DFT results

silver at the Σ13 (431)[1̄11] symmetric tilt boundary of face-centered cubic Cu, A = 0.98 nm² per solute
functional: PBEsol
remark: the same calculation in r2SCAN missed its lab check
ΔE_seg for the most stable segregation site, bulk Cu substitutional reference (negative = attractive): -0.61 eV